DFT results

Formula & Space group & Method & Result \\
\hline
Al1 Hf4 P1 & I422, No. 97 & SevenNet-0 (machine-learned potential) & G_Hill 48.56 GPa; VRH-averaged elastic modulus E 129.3 GPa; elastic constant C11 196.4 GPa; elastic constant C12 97.66 GPa; elastic constant C13 97.73 GPa; elastic constant C33 175.6 GPa \\
ordered In0.5Al0.5As0.25Sb0.75 & R3m, No. 160 & MACE-MPA-0 (machine-learned potential) & G_Hill 20.39 GPa; VRH-averaged elastic modulus E 53.19 GPa; elastic constant C11 75.31 GPa; elastic constant C12 29.64 GPa; elastic constant C13 26.98 GPa; elastic constant C33 90.59 GPa \\
ordered Mg0.5Zn0.5SiP2 & Cm, No. 8 & DFT-PBEsol & G_Hill 38.21 GPa; VRH-averaged elastic modulus E 98.96 GPa; maximum zone-centre phonon frequency ω_max of the modelled cell 501.6 cm-1; formation energy referenced to the Cm phases of MgSiP2 and ZnSiP2 12.88 meV atom⁻¹; Voigt-Reuss-Hill Poisson ratio ν_VRH 0.295; polycrystalline P-wave velocity 6.816 km s⁻¹ \\
In2 P2 Sr1 & R-3m, No. 166 & PET-OMat-S (machine-learned potential) & G_Hill 27.83 GPa; VRH-averaged elastic modulus E 70.43 GPa; elastic constant C11 97.39 GPa; elastic constant C12 21.56 GPa; elastic constant C13 29.79 GPa; elastic constant C33 93.03 GPa \\
Al2 N1 P1 & P3m1, No. 156 & DFT (LDA) & G_Hill 55.89 GPa; VRH-averaged elastic modulus E 145.4 GPa; elastic constant C11 196.8 GPa; elastic constant C12 73.07 GPa; elastic constant C13 81.26 GPa; elastic constant C33 238.7 GPa \\
Cd1 Cu1 La2 & P4/mmm, No. 123 & PET-OMat-S (machine-learned potential) & G_Hill 18.76 GPa; VRH-averaged elastic modulus E 49.51 GPa; elastic constant C11 66.34 GPa; elastic constant C12 36.82 GPa; elastic constant C13 35.63 GPa; elastic constant C33 62.74 GPa \\
As1 Cd1 La1 O1 & P4/nmm, No. 129 & SevenNet-0 (machine-learned potential) & G_Hill 21.37 GPa; VRH-averaged elastic modulus E 57.44 GPa; elastic constant C11 112.8 GPa; elastic constant C12 49.24 GPa; elastic constant C13 43.83 GPa; elastic constant C33 70.13 GPa \\
Cu2 Ni1 Sn1 & Amm2, No. 38 & PET-OMat-S (machine-learned potential) & G_Hill 47.02 GPa; VRH-averaged elastic modulus E 125.4 GPa; Voigt-Reuss-Hill Poisson ratio ν_VRH 0.334; polycrystalline P-wave velocity 4.543 km s⁻¹; polycrystalline shear wave velocity 2.269 km s⁻¹; ΘD (elastic) 315.7 K \\